First-principles data

## BaPd2P2 in Cmme, Ni substituting for Pd (4-fold site), 1 in 12
vdW-DF results
DOS near EF (about ±0.4 eV): 0.529 states/eV per atom